Calculated properties

compound, symmetry, functional, magnetic moment per atom [μB per atom]
CuAl₂AsSe₂, I4̄m2, DFT-r2SCAN, 0.00